DFT results

According to r2SCAN, hexagonal ScF3 (scandium fluoride) (P6/mmm, hexagonal) has a shear modulus of 37 GPa and a Young modulus of 94 GPa.